Computed values

Al3NAs2 (No. 119) was studied in DFT (PBEsol), where its cell volume per atom equals 17.6 Å³ per atom.